MACE-MPA-0 (machine-learned potential) run on potassium bismuth zirconium oxide (KBiZr2O6) (R3, no. 146) finished: formation energy = -2.72 eV atom⁻¹